Relaxed structures from a DFT study of S on Se's site beside a vacancy of Se in the same plane in free-standing monolayer 2H-WSe2

They can include metastable forms and reference structures, such as a clean host or a free molecule. Learned potentials proposed many of the starting structures, and made any amorphous part.

A slab (SSe70W36, charge +2), relaxed in r2SCAN+rVV10:
107
Lattice="19.7951 0 0 -9.8975 17.143 0 0 0 19" pbc="T T F"
Se -1.653 4.759 7.691
Se -0.018 1.901 7.801
Se 3.303 1.9 7.905
Se 6.596 1.913 7.948
Se 13.202 1.902 7.928
Se 16.513 1.905 7.857
Se 1.626 4.79 7.869
Se 4.945 4.774 7.945
Se 11.547 4.771 7.95
Se 14.868 4.789 7.888
Se -3.312 7.595 7.892
Se 0.013 7.599 7.887
Se 3.3 7.612 7.946
Se 13.195 7.614 7.946
Se -4.948 10.471 7.945
Se -1.648 10.475 7.92
Se 1.65 10.472 7.947
Se -8.255 16.187 7.92
Se -4.941 16.19 7.94
Se 4.958 16.191 7.937
Se 8.246 16.177 7.921
Se 9.904 1.913 7.955
Se 8.247 4.765 7.971
Se 6.593 7.623 7.973
Se 9.9 7.623 7.974
Se 4.954 10.474 7.973
Se 8.247 10.469 7.979
Se 11.541 10.474 7.97
Se -6.601 13.323 7.957
Se -3.303 13.333 7.95
Se 0.009 13.335 7.954
Se 3.305 13.325 7.965
Se 6.595 13.331 7.965
Se 9.899 13.331 7.959
Se -1.646 16.188 7.954
Se 1.65 16.193 7.952
W -1.623 2.959 9.435
W 1.593 2.869 9.512
W 14.893 2.884 9.546
W -3.164 5.639 9.487
W -0.132 5.638 9.476
W 3.284 0.002 9.586
W 6.598 0.007 9.613
W 9.899 0.008 9.62
W 13.214 0.003 9.606
W 16.52 0.031 9.577
W -0.015 0.05 9.553
W 8.246 2.85 9.625
W 4.923 2.864 9.6
W 11.571 2.865 9.611
W 3.261 5.699 9.594
W 6.586 5.715 9.633
W 9.907 5.718 9.634
W 13.224 5.707 9.6
W -1.649 8.535 9.551
W -4.94 8.555 9.6
W 1.64 8.552 9.599
W 4.93 8.564 9.635
W 8.246 8.561 9.645
W 11.564 8.566 9.634
W -3.288 11.414 9.607
W -0.009 11.415 9.609
W 3.292 11.412 9.631
W 6.602 11.434 9.642
W 9.895 11.435 9.639
W 13.203 11.414 9.626
W -8.248 14.302 9.615
W -4.956 14.292 9.616
W -1.649 14.276 9.617
W 1.659 14.291 9.624
W 4.951 14.302 9.626
W 8.251 14.293 9.619
S -0.058 2 10.998
Se 3.224 1.926 11.228
Se 13.258 1.928 11.249
Se 16.599 2.021 11.187
Se 1.49 4.734 11.196
Se 14.988 4.763 11.209
Se -3.24 7.51 11.206
Se -0.058 7.503 11.201
Se 6.57 1.912 11.28
Se 9.917 1.914 11.285
Se 4.903 4.755 11.278
Se 8.245 4.755 11.294
Se 11.584 4.76 11.285
Se 3.262 7.586 11.281
Se 6.581 7.613 11.307
Se 9.912 7.616 11.307
Se 13.23 7.596 11.284
Se -1.649 10.422 11.256
Se 1.624 10.446 11.283
Se -4.924 10.451 11.281
Se 4.942 10.473 11.303
Se 8.249 10.475 11.309
Se 11.554 10.476 11.301
Se -6.601 13.336 11.284
Se -3.304 13.323 11.278
Se 0.003 13.322 11.281
Se 3.302 13.332 11.292
Se 6.6 13.355 11.297
Se 9.903 13.357 11.293
Se -8.282 16.244 11.254
Se -4.965 16.208 11.271
Se -1.652 16.189 11.282
Se 1.662 16.205 11.283
Se 4.984 16.233 11.272
Se 8.265 16.241 11.254

A slab (SSe70W36, charge +1, net moment 1 μB), relaxed in r2SCAN+rVV10:
107
Lattice="19.7951 0 0 -9.8975 17.143 0 0 0 19" pbc="T T F"
Se -1.653 4.762 7.693
Se -0.024 1.906 7.807
Se 3.303 1.906 7.907
Se 6.597 1.911 7.949
Se 13.201 1.907 7.927
Se 16.516 1.908 7.865
Se 1.629 4.789 7.866
Se 4.942 4.775 7.945
Se 14.864 4.789 7.889
Se -3.313 7.593 7.889
Se 0.01 7.6 7.882
Se 3.303 7.618 7.945
Se 13.193 7.62 7.945
Se -4.952 10.472 7.946
Se -1.647 10.478 7.922
Se 1.651 10.471 7.947
Se -3.302 13.333 7.95
Se -8.256 16.188 7.923
Se -4.946 16.191 7.94
Se 4.955 16.194 7.94
Se 8.246 16.183 7.923
Se 9.9 1.914 7.956
Se 8.248 4.768 7.969
Se 11.549 4.77 7.951
Se 6.595 7.622 7.973
Se 9.896 7.624 7.974
Se 4.951 10.477 7.972
Se 8.247 10.474 7.978
Se 11.541 10.475 7.969
Se -6.601 13.329 7.957
Se 0.005 13.336 7.953
Se 3.306 13.33 7.965
Se 6.596 13.331 7.966
Se 9.895 13.332 7.96
Se -1.646 16.192 7.953
Se 1.652 16.192 7.954
W -1.625 2.969 9.444
W 1.589 2.869 9.513
W 14.891 2.883 9.548
W -3.168 5.641 9.485
W -0.125 5.642 9.469
W -1.652 8.534 9.548
W 3.282 0.009 9.586
W 6.595 0.005 9.612
W 9.901 0.008 9.618
W 13.212 0.011 9.606
W 16.518 0.03 9.58
W -0.015 0.053 9.555
W 4.926 2.866 9.599
W 8.243 2.857 9.624
W 11.569 2.863 9.61
W 3.257 5.706 9.592
W 6.585 5.713 9.631
W 9.907 5.717 9.633
W 13.224 5.714 9.599
W 1.637 8.546 9.595
W -4.937 8.552 9.597
W 4.936 8.568 9.632
W 8.244 8.568 9.643
W 11.56 8.567 9.632
W -6.595 11.42 9.625
W -3.292 11.414 9.605
W -0.005 11.417 9.606
W 3.29 11.42 9.629
W 6.599 11.432 9.64
W 9.898 11.436 9.637
W -8.252 14.301 9.615
W -4.952 14.293 9.614
W -1.652 14.282 9.616
W 1.655 14.288 9.622
W 4.953 14.303 9.625
W 8.249 14.3 9.619
S -0.06 2.003 11.002
Se 3.226 1.932 11.226
Se 13.256 1.932 11.25
Se 16.595 2.02 11.189
Se 1.493 4.737 11.193
Se 14.981 4.765 11.206
Se -3.238 7.509 11.204
Se -0.061 7.503 11.198
Se 6.572 1.911 11.276
Se 9.912 1.915 11.281
Se 4.899 4.758 11.274
Se 8.245 4.759 11.292
Se 11.585 4.761 11.281
Se 3.264 7.593 11.276
Se 6.583 7.612 11.303
Se 9.907 7.618 11.302
Se 13.229 7.602 11.28
Se -1.648 10.423 11.25
Se 1.625 10.443 11.277
Se -4.928 10.45 11.276
Se 4.938 10.474 11.3
Se 8.25 10.479 11.307
Se 11.554 10.476 11.298
Se -6.6 13.341 11.282
Se -3.303 13.322 11.275
Se -0.002 13.323 11.278
Se 3.302 13.336 11.29
Se 6.601 13.354 11.294
Se 9.9 13.357 11.291
Se -8.281 16.244 11.252
Se -4.969 16.209 11.269
Se -1.652 16.192 11.279
Se 1.663 16.203 11.279
Se 4.979 16.234 11.271
Se 8.265 16.245 11.255

A slab (SSe70W36), relaxed in r2SCAN+rVV10:
107
Lattice="19.7951 0 0 -9.8975 17.143 0 0 0 19" pbc="T T F"
Se -1.654 4.764 7.694
Se -0.026 1.905 7.81
Se 3.302 1.907 7.906
Se 6.598 1.912 7.95
Se 13.198 1.909 7.926
Se 16.519 1.909 7.865
Se 1.631 4.789 7.868
Se 4.941 4.773 7.947
Se 14.86 4.788 7.883
Se -3.314 7.598 7.882
Se 0.01 7.599 7.879
Se 3.302 7.621 7.946
Se 13.188 7.624 7.944
Se -4.955 10.471 7.945
Se -1.65 10.481 7.922
Se 1.653 10.471 7.948
Se -3.301 13.334 7.949
Se -8.254 16.189 7.925
Se -4.947 16.189 7.941
Se 4.954 16.192 7.942
Se 8.244 16.184 7.923
Se 9.898 1.912 7.955
Se 8.245 4.77 7.968
Se 11.549 4.772 7.951
Se 6.597 7.622 7.974
Se 9.893 7.623 7.973
Se 4.949 10.476 7.973
Se 8.245 10.476 7.978
Se 11.542 10.477 7.969
Se -6.604 13.331 7.956
Se 0.004 13.335 7.952
Se 3.303 13.332 7.965
Se 6.597 13.332 7.967
Se 9.893 13.33 7.962
Se -1.648 16.194 7.952
Se 1.653 16.193 7.953
W -1.625 2.972 9.446
W 1.59 2.866 9.513
W 14.893 2.882 9.544
W -3.178 5.648 9.475
W -0.123 5.643 9.468
W -1.651 8.533 9.544
W 3.285 0.013 9.585
W 6.592 0.005 9.611
W 9.901 0.005 9.617
W 13.212 0.014 9.604
W 16.517 0.034 9.578
W -0.016 0.051 9.555
W 4.926 2.863 9.599
W 8.245 2.861 9.622
W 11.564 2.865 9.608
W 3.257 5.709 9.592
W 6.583 5.713 9.63
W 9.905 5.714 9.631
W 13.227 5.717 9.595
W -4.936 8.547 9.592
W 1.632 8.544 9.593
W 4.937 8.566 9.631
W 8.245 8.572 9.643
W 11.553 8.569 9.629
W -6.594 11.425 9.623
W -3.298 11.416 9.602
W -0.004 11.416 9.604
W 3.291 11.423 9.628
W 6.596 11.433 9.64
W 9.897 11.433 9.637
W -8.254 14.301 9.614
W -4.952 14.289 9.613
W -1.65 14.285 9.614
W 1.651 14.289 9.621
W 4.953 14.3 9.624
W 8.249 14.303 9.619
S -0.06 2 11.001
Se 3.226 1.933 11.226
Se 13.254 1.936 11.245
Se 16.596 2.023 11.187
Se 1.497 4.737 11.19
Se 14.98 4.766 11.2
Se -3.238 7.509 11.199
Se -0.064 7.502 11.196
Se -1.652 10.423 11.244
Se -8.279 16.244 11.249
Se 6.575 1.911 11.273
Se 9.911 1.912 11.278
Se 4.898 4.756 11.271
Se 8.243 4.761 11.291
Se 11.587 4.763 11.276
Se 3.262 7.596 11.274
Se 6.584 7.613 11.3
Se 9.906 7.615 11.3
Se 13.226 7.605 11.275
Se -4.93 10.447 11.27
Se 1.626 10.443 11.273
Se 4.936 10.473 11.298
Se 8.247 10.481 11.306
Se 11.556 10.477 11.295
Se -6.602 13.343 11.28
Se -3.301 13.323 11.272
Se -0.004 13.322 11.276
Se 3.299 13.339 11.288
Se 6.602 13.355 11.293
Se 9.898 13.355 11.289
Se -4.97 16.206 11.266
Se -1.653 16.194 11.277
Se 1.664 16.204 11.277
Se 4.978 16.234 11.267
Se 8.263 16.247 11.253

A slab (SSe70W36), relaxed in HSE06:
107
Lattice="19.7233 0 0 -9.8616 17.0809 0 0 0 19" pbc="T T F"
Se -1.648 4.748 7.705
Se -0.027 1.898 7.81
Se 3.29 1.899 7.905
Se 6.574 1.905 7.948
Se 13.15 1.902 7.924
Se 16.46 1.901 7.861
Se 1.623 4.772 7.869
Se 4.922 4.755 7.946
Se 11.509 4.755 7.949
Se 14.808 4.772 7.882
Se -3.301 7.569 7.882
Se 0.012 7.572 7.878
Se 3.29 7.593 7.946
Se 13.141 7.595 7.943
Se -4.936 10.432 7.944
Se -1.643 10.443 7.922
Se 1.649 10.432 7.946
Se -3.289 13.285 7.946
Se 0.004 13.287 7.949
Se -8.223 16.129 7.923
Se -4.929 16.13 7.939
Se 1.647 16.134 7.95
Se 4.936 16.132 7.938
Se 8.215 16.124 7.921
Se 9.862 1.905 7.952
Se 8.216 4.753 7.965
Se 6.573 7.594 7.971
Se 9.857 7.595 7.97
Se 4.932 10.437 7.97
Se 8.216 10.438 7.974
Se 11.501 10.438 7.966
Se -6.579 13.282 7.954
Se 3.292 13.283 7.961
Se 6.574 13.283 7.963
Se 9.86 13.282 7.958
Se -1.642 16.135 7.95
W -1.621 2.954 9.442
W 1.584 2.855 9.51
W 14.84 2.871 9.539
W -3.172 5.629 9.474
W -0.118 5.629 9.466
W -1.644 8.502 9.541
W -0.016 0.05 9.551
W 3.273 0.012 9.58
W 6.568 0.004 9.605
W 9.866 0.005 9.611
W 13.164 0.013 9.597
W 16.457 0.032 9.571
W 4.908 2.852 9.594
W 8.216 2.85 9.616
W 11.522 2.855 9.602
W 3.245 5.688 9.589
W 6.56 5.692 9.624
W 9.87 5.694 9.625
W 13.18 5.696 9.592
W -4.918 8.515 9.589
W 1.627 8.514 9.59
W 4.92 8.535 9.626
W 8.216 8.54 9.636
W 11.512 8.538 9.624
W -6.57 11.383 9.618
W -3.285 11.375 9.597
W -0.003 11.375 9.599
W 3.28 11.381 9.622
W 6.573 11.391 9.633
W 9.862 11.391 9.63
W -8.224 14.249 9.609
W -4.934 14.237 9.608
W -1.644 14.233 9.608
W 1.646 14.237 9.614
W 4.936 14.247 9.617
W 8.221 14.25 9.611
S -0.06 1.991 10.995
Se 3.214 1.925 11.219
Se 13.206 1.928 11.236
Se 16.533 2.011 11.18
Se 1.493 4.719 11.183
Se 14.924 4.746 11.195
Se -3.226 7.485 11.193
Se -0.063 7.478 11.192
Se -1.645 10.387 11.236
Se -8.249 16.185 11.24
Se 8.232 16.186 11.243
Se 6.552 1.904 11.264
Se 9.876 1.905 11.269
Se 4.882 4.739 11.263
Se 8.214 4.743 11.282
Se 11.545 4.745 11.267
Se 3.252 7.569 11.267
Se 6.562 7.585 11.291
Se 9.87 7.588 11.29
Se 13.178 7.578 11.267
Se -4.912 10.409 11.262
Se 1.622 10.407 11.265
Se 4.92 10.435 11.289
Se 8.218 10.443 11.295
Se 11.514 10.438 11.286
Se -6.577 13.294 11.271
Se -3.288 13.275 11.263
Se -0.003 13.274 11.266
Se 3.289 13.291 11.278
Se 6.579 13.306 11.282
Se 9.862 13.306 11.279
Se -4.951 16.147 11.258
Se -1.647 16.135 11.267
Se 1.658 16.145 11.267
Se 4.96 16.174 11.256

A slab (SSe70W36, charge -1, net moment 1 μB), relaxed in r2SCAN+rVV10:
107
Lattice="19.7951 0 0 -9.8975 17.143 0 0 0 19" pbc="T T F"
Se -1.665 4.744 7.694
Se 0.016 1.873 7.773
Se 16.496 1.892 7.844
Se 3.312 1.906 7.903
Se 13.202 1.913 7.931
Se 1.608 4.789 7.892
Se 14.867 4.787 7.891
Se -3.316 7.629 7.862
Se 0.002 7.596 7.888
Se 13.189 7.621 7.945
Se -4.955 10.478 7.941
Se -1.648 10.495 7.915
Se -3.297 13.341 7.945
Se -8.241 16.176 7.914
Se -4.939 16.19 7.938
Se 4.948 16.185 7.936
Se 8.244 16.173 7.909
Se 6.603 1.913 7.956
Se 9.901 1.914 7.962
Se 4.933 4.77 7.955
Se 8.243 4.769 7.978
Se 11.551 4.769 7.955
Se 3.292 7.612 7.958
Se 6.59 7.616 7.984
Se 9.891 7.617 7.979
Se 1.65 10.466 7.952
Se 4.944 10.467 7.978
Se 8.241 10.468 7.98
Se 11.542 10.472 7.967
Se -6.599 13.329 7.951
Se 0.006 13.34 7.952
Se 3.3 13.328 7.966
Se 6.594 13.323 7.964
Se 9.895 13.322 7.955
Se -1.643 16.198 7.955
Se 1.654 16.195 7.956
W -1.583 2.901 9.402
W -0.004 0.038 9.535
W 1.593 2.843 9.509
W 14.9 2.876 9.544
W -3.15 5.725 9.465
W -0.185 5.658 9.492
W -1.66 8.557 9.54
W 3.291 0.008 9.579
W 6.595 0.004 9.613
W 9.904 0.006 9.622
W 13.213 0.014 9.604
W 16.516 0.024 9.561
W 4.928 2.858 9.604
W 8.248 2.859 9.63
W 11.567 2.864 9.614
W 3.25 5.702 9.6
W 6.578 5.707 9.639
W 9.908 5.71 9.637
W 13.228 5.718 9.593
W 1.622 8.543 9.6
W -4.932 8.556 9.587
W 4.929 8.561 9.639
W 8.242 8.566 9.647
W 11.555 8.569 9.63
W -6.594 11.426 9.619
W -3.296 11.425 9.598
W -0.005 11.423 9.604
W 3.287 11.42 9.631
W 6.592 11.427 9.64
W 9.897 11.429 9.634
W -8.251 14.294 9.606
W -4.95 14.29 9.609
W -1.648 14.289 9.614
W 1.652 14.291 9.622
W 4.952 14.296 9.622
W 8.251 14.294 9.609
S -0.047 1.971 10.999
Se 3.227 1.925 11.226
Se 13.264 1.937 11.247
Se 16.621 2.013 11.167
Se 1.468 4.729 11.185
Se 15.009 4.786 11.181
Se -3.233 7.542 11.216
Se -0.088 7.515 11.212
Se -1.654 10.439 11.243
Se -8.277 16.237 11.238
Se 8.266 16.242 11.234
Se 6.577 1.908 11.279
Se 9.916 1.912 11.285
Se 4.891 4.75 11.28
Se 8.244 4.759 11.298
Se 11.596 4.762 11.281
Se 3.25 7.589 11.281
Se 6.58 7.609 11.306
Se 9.908 7.614 11.302
Se 13.232 7.605 11.27
Se 1.62 10.444 11.276
Se -4.929 10.452 11.265
Se 4.933 10.471 11.301
Se 8.247 10.479 11.305
Se 11.558 10.476 11.292
Se -6.6 13.343 11.275
Se -3.3 13.327 11.27
Se -0.002 13.326 11.276
Se 3.3 13.338 11.288
Se 6.604 13.353 11.287
Se 9.899 13.353 11.281
Se -4.969 16.204 11.264
Se -1.651 16.194 11.28
Se 1.669 16.205 11.279
Se 4.985 16.233 11.261

A slab (SSe70W36, charge -1, net moment 1 μB), relaxed in HSE06:
107
Lattice="19.7233 0 0 -9.8616 17.0809 0 0 0 19" pbc="T T F"
Se -1.659 4.727 7.703
Se 0.018 1.865 7.775
Se 16.433 1.885 7.844
Se 3.3 1.899 7.903
Se 13.153 1.907 7.931
Se 1.604 4.772 7.891
Se 14.811 4.769 7.89
Se -3.305 7.603 7.858
Se 0.004 7.568 7.887
Se 13.14 7.595 7.943
Se -4.937 10.44 7.939
Se -1.641 10.459 7.913
Se -6.575 13.281 7.95
Se -3.285 13.293 7.943
Se -8.21 16.118 7.913
Se -4.921 16.132 7.937
Se 4.929 16.127 7.936
Se 8.215 16.115 7.909
Se 6.579 1.907 7.955
Se 9.865 1.907 7.961
Se 4.915 4.754 7.954
Se 8.214 4.752 7.976
Se 11.508 4.752 7.954
Se 3.282 7.586 7.956
Se 6.566 7.59 7.981
Se 9.855 7.591 7.977
Se 1.645 10.428 7.951
Se 4.926 10.431 7.976
Se 8.212 10.431 7.979
Se 11.5 10.436 7.965
Se 0.007 13.293 7.951
Se 3.289 13.28 7.965
Se 6.57 13.275 7.963
Se 9.86 13.274 7.954
Se -1.637 16.14 7.954
Se 1.648 16.137 7.955
W -1.578 2.884 9.398
W -0.004 0.037 9.532
W 1.59 2.835 9.507
W 14.843 2.866 9.542
W -0.174 5.64 9.487
W -3.147 5.708 9.46
W -1.654 8.527 9.534
W 3.28 0.008 9.575
W 6.572 0.005 9.609
W 9.868 0.007 9.617
W 13.165 0.014 9.6
W 16.456 0.023 9.558
W 4.911 2.849 9.599
W 8.218 2.849 9.625
W 11.525 2.854 9.609
W 3.239 5.684 9.596
W 6.555 5.688 9.634
W 9.871 5.691 9.632
W 13.179 5.699 9.588
W -4.914 8.525 9.582
W 1.618 8.512 9.595
W 4.912 8.531 9.634
W 8.213 8.537 9.642
W 11.512 8.539 9.624
W -6.57 11.385 9.614
W -3.284 11.385 9.592
W -0.005 11.382 9.599
W 3.276 11.379 9.626
W 6.569 11.386 9.635
W 9.861 11.388 9.629
W -8.22 14.242 9.602
W -4.931 14.239 9.604
W -1.642 14.237 9.609
W 1.647 14.239 9.618
W 4.934 14.244 9.617
W 8.222 14.243 9.604
S -0.045 1.963 10.994
Se 3.217 1.918 11.218
Se 13.214 1.93 11.239
Se 16.558 2.002 11.16
Se 1.468 4.712 11.179
Se 14.951 4.771 11.174
Se -3.22 7.517 11.207
Se -0.089 7.489 11.202
Se -1.648 10.401 11.234
Se -8.246 16.177 11.23
Se 8.237 16.184 11.227
Se 6.553 1.902 11.27
Se 9.879 1.906 11.277
Se 4.875 4.734 11.271
Se 8.215 4.743 11.289
Se 11.553 4.747 11.273
Se 3.24 7.563 11.273
Se 6.557 7.583 11.297
Se 9.873 7.588 11.293
Se 13.183 7.579 11.262
Se -4.911 10.415 11.256
Se 1.615 10.406 11.267
Se 4.916 10.434 11.293
Se 8.217 10.442 11.296
Se 11.516 10.439 11.284
Se -6.576 13.295 11.267
Se -3.288 13.279 11.261
Se -0.002 13.278 11.268
Se 3.288 13.29 11.279
Se 6.581 13.305 11.279
Se 9.863 13.305 11.273
Se -4.95 16.145 11.256
Se -1.645 16.136 11.271
Se 1.662 16.147 11.271
Se 4.966 16.173 11.253

A slab (SSe70W36, charge -2), relaxed in r2SCAN+rVV10:
107
Lattice="19.7951 0 0 -9.8975 17.143 0 0 0 19" pbc="T T F"
Se -1.691 4.768 7.679
Se 0.026 1.869 7.79
Se -3.335 7.661 7.838
Se 3.339 1.889 7.899
Se 13.21 1.911 7.936
Se 16.55 1.934 7.907
Se 1.634 4.77 7.893
Se 14.822 4.786 7.862
Se -0.006 7.556 7.93
Se 13.17 7.635 7.933
Se -4.96 10.491 7.941
Se -1.642 10.486 7.924
Se -8.239 16.178 7.931
Se -4.928 16.181 7.947
Se 8.246 16.189 7.941
Se 6.617 1.906 7.961
Se 9.907 1.909 7.968
Se 4.938 4.766 7.963
Se 8.241 4.768 7.985
Se 11.536 4.769 7.952
Se 3.281 7.608 7.979
Se 6.581 7.619 7.999
Se 9.879 7.624 7.986
Se 1.645 10.462 7.968
Se 4.937 10.469 8.004
Se 8.233 10.477 8.001
Se 11.533 10.485 7.976
Se -6.6 13.333 7.965
Se -3.29 13.337 7.955
Se 0.013 13.336 7.971
Se 3.305 13.33 7.992
Se 6.593 13.333 7.994
Se 9.89 13.333 7.976
Se -1.632 16.192 7.966
Se 1.663 16.193 7.974
Se 4.958 16.2 7.958
W -1.449 2.987 9.448
W -3.229 5.738 9.409
W 1.634 2.813 9.516
W 14.88 2.911 9.548
W -0.157 5.5 9.52
W -1.695 8.548 9.542
W 0.01 0.047 9.561
W 3.307 0.002 9.588
W 6.607 -0.001 9.621
W 9.91 0.006 9.634
W 13.218 0.019 9.623
W 16.52 0.036 9.587
W 4.944 2.849 9.609
W 8.256 2.856 9.636
W 11.57 2.864 9.617
W 3.255 5.685 9.612
W 6.579 5.704 9.649
W 9.904 5.712 9.641
W 13.211 5.727 9.581
W 1.613 8.543 9.613
W -4.947 8.566 9.576
W 11.544 8.577 9.632
W -6.595 11.429 9.628
W -3.293 11.421 9.604
W -0.006 11.418 9.621
W -8.248 14.299 9.624
W -4.942 14.285 9.62
W -1.643 14.285 9.627
W 1.655 14.29 9.643
W 4.952 14.31 9.648
W 8.253 14.306 9.636
W 4.922 8.556 9.658
W 8.236 8.569 9.661
W 3.278 11.42 9.655
W 6.588 11.432 9.664
W 9.894 11.436 9.65
S 0.009 1.974 11.054
Se 3.258 1.909 11.238
Se 16.657 2.069 11.151
Se 1.509 4.676 11.226
Se 14.99 4.81 11.178
Se -3.262 7.523 11.201
Se -0.102 7.452 11.187
Se 6.591 1.903 11.286
Se 9.924 1.915 11.292
Se 13.269 1.951 11.256
Se 4.9 4.741 11.289
Se 8.248 4.757 11.304
Se 11.594 4.766 11.281
Se 3.235 7.578 11.292
Se 6.577 7.605 11.319
Se 9.906 7.615 11.308
Se 13.223 7.612 11.262
Se -4.93 10.449 11.269
Se -1.659 10.419 11.251
Se 1.611 10.436 11.299
Se 4.927 10.468 11.321
Se 8.245 10.481 11.321
Se 11.557 10.479 11.301
Se -6.595 13.341 11.286
Se -3.295 13.318 11.28
Se -0.003 13.322 11.295
Se 3.299 13.341 11.31
Se 6.603 13.36 11.311
Se 9.902 13.358 11.302
Se -8.262 16.239 11.256
Se -4.956 16.197 11.274
Se -1.644 16.192 11.291
Se 1.672 16.209 11.296
Se 4.987 16.25 11.289
Se 8.271 16.26 11.259

A slab (SSe70W36, charge -2, net moment 2 μB), relaxed in r2SCAN+rVV10:
107
Lattice="19.7951 0 0 -9.8975 17.143 0 0 0 19" pbc="T T F"
Se -1.653 4.767 7.708
Se 0.006 1.887 7.772
Se 16.493 1.9 7.836
Se 1.65 4.773 7.843
Se 14.83 4.77 7.85
Se 0.012 7.634 7.847
Se 3.31 1.903 7.894
Se 6.604 1.907 7.94
Se 9.894 1.907 7.946
Se 13.19 1.904 7.916
Se 4.945 4.767 7.934
Se 11.542 4.766 7.939
Se -3.31 7.624 7.854
Se 3.301 7.62 7.933
Se 13.189 7.622 7.93
Se -4.952 10.476 7.932
Se -1.65 10.488 7.914
Se 1.653 10.479 7.937
Se -6.6 13.331 7.947
Se -3.299 13.339 7.939
Se 0.003 13.34 7.943
Se -8.245 16.185 7.911
Se -4.94 16.187 7.93
Se -1.647 16.193 7.947
Se 1.646 16.19 7.945
Se 4.947 16.191 7.929
Se 8.244 16.187 7.91
Se 8.244 4.766 7.961
Se 6.596 7.621 7.965
Se 9.892 7.62 7.963
Se 4.948 10.477 7.964
Se 8.244 10.477 7.97
Se 11.543 10.477 7.959
Se 3.301 13.334 7.957
Se 6.596 13.333 7.958
Se 9.896 13.332 7.95
W -1.609 2.916 9.41
W -3.236 5.665 9.443
W -0.083 5.686 9.439
W -0.005 0.053 9.533
W 1.595 2.853 9.494
W 14.879 2.881 9.527
W -1.645 8.542 9.528
W 3.296 0.009 9.571
W 6.593 0.003 9.604
W 9.9 0.005 9.61
W 13.201 0.009 9.593
W 16.508 0.037 9.556
W 4.936 2.855 9.587
W 8.246 2.855 9.615
W 11.555 2.857 9.597
W 3.26 5.7 9.571
W 6.583 5.71 9.62
W 9.903 5.713 9.621
W 13.223 5.709 9.575
W -4.931 8.551 9.571
W 1.627 8.551 9.574
W 4.936 8.566 9.619
W 8.246 8.57 9.632
W 11.553 8.568 9.616
W -6.592 11.426 9.612
W -3.297 11.427 9.591
W -0.005 11.427 9.594
W 3.292 11.426 9.619
W 6.594 11.434 9.63
W 9.898 11.436 9.626
W -8.25 14.3 9.602
W -4.948 14.29 9.604
W -1.65 14.285 9.607
W 1.647 14.29 9.614
W 4.952 14.301 9.614
W 8.251 14.304 9.604
S -0.054 1.992 10.993
Se 3.229 1.931 11.208
Se 13.251 1.933 11.229
Se 16.598 2.026 11.168
Se 1.496 4.738 11.17
Se 14.971 4.766 11.191
Se -3.24 7.507 11.181
Se -0.06 7.51 11.19
Se -1.652 10.426 11.227
Se -8.275 16.246 11.232
Se 8.263 16.256 11.225
Se 6.577 1.908 11.267
Se 9.909 1.911 11.273
Se 4.895 4.752 11.257
Se 8.242 4.758 11.28
Se 11.587 4.759 11.262
Se 3.256 7.59 11.251
Se 6.582 7.612 11.287
Se 9.908 7.615 11.287
Se 13.232 7.601 11.25
Se -4.927 10.444 11.256
Se 1.624 10.444 11.261
Se 4.936 10.472 11.286
Se 8.248 10.482 11.292
Se 11.558 10.475 11.281
Se -6.6 13.342 11.268
Se -3.3 13.325 11.266
Se -0.004 13.324 11.271
Se 3.299 13.34 11.278
Se 6.604 13.358 11.279
Se 9.899 13.359 11.275
Se -4.967 16.204 11.259
Se -1.653 16.193 11.27
Se 1.661 16.203 11.27
Se 4.978 16.238 11.252
